Simulation summary

r2SCAN+rVV10 predicts that S-adsorbed Ru(10-10) (θ = 13.1 S/nm², initially adsorbate-free surface) (A = 0.92 nm² per surface cell) (remark: a rebuilt layer, which a real surface needn't reach; from a provisional projection; r2SCAN+rVV10's magnetism here may be an artefact) has a mean S-Ru ICOHP (added S bonded to 3 Ru) of -3.24 eV and a mean S-Ru bond order ICOBI (added S bonded to 3 Ru) of 0.55.